Simulation summary

With DFT (PBEsol), we obtain for Ag at the Σ5 (310)[001] symmetric tilt boundary in body-centred cubic Mo (1.27 solute atoms per nm²) (remark: the same calculation in r2SCAN missed its lab check) an energy change on moving the solute from its most stable bulk Mo site to the most stable segregation site (negative if bound) of -0.67 eV.
With r2SCAN meta-GGA, we obtain for N diffusion along the coincidence interface of Mo(001) with TiN(001) (matched at 8:9 surface cells, rotated by 45°, TiN strained by -0.7% and -0.7%) (remark: this method missed its lab check; an idealized interface) an energy of the segregated solute minus that at its most stable site in bulk Mo of -1.99 eV.